Simulation summary

crystal, case, functional, remark, Bader charge of N (ground state) [e], "Bader charge of N (with the core hole, counting its charge) [e]", adsorbate's gain of Bader electrons with the core hole (which overstates the charge transfer)
amorphous Si3N4 with 4.3 NH2 and 4.3 NH per nm², "N atom (in C6H18HfN3; bonded to 2 C and Hf; N-C 1.45 Å, N-Hf 2.02 Å) of the adsorbed product of the step N-H* + Hf(NMe2)4 → N-Hf(NMe2)3* + HNMe2, coverage 0.86 per nm²", r²SCAN on r²SCAN+rVV10 geometries, "one small patch, and a learned potential made the glass; the surface is metastable, as it has a lower form; the product may have lower forms", -1.28, -1.19, 0.17